First-principles data

We ran r²SCAN on Sn$_{4}$ZnSe$_{5}$ (space group I4/mmm) (pressure: 2 GPa) and found that its V/N is 25 A^3/atom.